Calculated properties

[r2SCAN+rVV10] orthorhombic stannous selenide (space group Pnma): theoretical density = 6.10 g/cm³, energy relative to competing phases = 5 meV/atom, E_coh = 3.56 eV atom⁻¹; vs measured: density = 6.18 g/cm³ (theoretical (fully dense) density), cohesive energy = 619 kJ/mol (heats of formation)
[r²SCAN] K2Li7Au (space group Amm2): theoretical density = 1.85 g/cm³, energy relative to competing phases = 54 meV/atom, E_coh = 1.72 eV atom⁻¹, D(E_F) = 0.41 per eV per atom
[r2SCAN+rVV10] NaCaTa2N4 (space group R-3m): theoretical density = 8.43 g/cm³, energy relative to competing phases = 12 meV/atom, E_coh = 6.22 eV atom⁻¹, D(E_F) = 0.27 per eV per atom
[r2SCAN+rVV10] Na₂LaPdBi₄ intermetallic (space group P4/nmm): theoretical density = 8.55 g/cm³, energy relative to competing phases = 6 meV/atom, E_coh = 3.24 eV atom⁻¹, D(E_F) = 0.47 per eV per atom
[r²SCAN] Y2SnTe (space group P4/mmm): theoretical density = 5.90 g/cm³, energy relative to competing phases = 21 meV/atom, E_coh = 4.70 eV atom⁻¹, D(E_F) = 0.24 per eV per atom
[r2SCAN+rVV10] TlBr₂F (space group C2/m): theoretical density = 5.43 g/cm³, energy relative to competing phases = 43 meV/atom, E_coh = 2.58 eV atom⁻¹
[r2SCAN+D4] titanium oxide sulfate (space group Cmcm): theoretical density = 2.75 g/cm³; vs measured: TiO(SO4) (phase not stated): density = 2.96 g/cm³
[r2SCAN+rVV10] thallium copper hafnium telluride (TlCuHfTe₃) (space group Cmcm): theoretical density = 8.28 g/cm³, energy relative to competing phases = -6 meV/atom, E_coh = 4.07 eV atom⁻¹
[r2SCAN+rVV10] lanthanum copper antimonide (LaCuSb₂) (space group P4/nmm): theoretical density = 7.48 g/cm³, energy relative to competing phases = -15 meV/atom, E_coh = 4.33 eV atom⁻¹, D(E_F) = 0.35 per eV per atom
[r²SCAN] tantalum vanadium oxide (TaVO₅) (space group Cmcm): theoretical density = 4.44 g/cm³, energy relative to competing phases = -38 meV/atom, E_coh = 6.67 eV atom⁻¹
[r²SCAN] Ca3Zr2TiO9 (space group P3c1): theoretical density = 4.34 g/cm³, energy relative to competing phases = 29 meV/atom, E_coh = 6.71 eV atom⁻¹
[r2SCAN+rVV10] ZrSeS (space group P3m1): theoretical density = 4.62 g/cm³, energy relative to competing phases = 0 meV/atom, E_coh = 5.60 eV atom⁻¹
[r2SCAN+rVV10] MgCuP (space group Pnma): theoretical density = 4.52 g/cm³, energy relative to competing phases = -21 meV/atom, E_coh = 3.68 eV atom⁻¹
[r²SCAN] aluminum zirconium fluoride (AlZrF₇) (space group Cmme): theoretical density = 4.07 g/cm³, E_coh = 5.64 eV atom⁻¹
[r²SCAN] K2SnH2S3 (space group P1): theoretical density = 2.51 g/cm³, energy relative to competing phases = 57 meV/atom, E_coh = 3.08 eV atom⁻¹
[r²SCAN] 1T-Nb₂CS₂: theoretical density = 5.23 g/cm³, energy relative to competing phases = 35 meV/atom, E_coh = 6.31 eV atom⁻¹, D(E_F) = 0.30 per eV per atom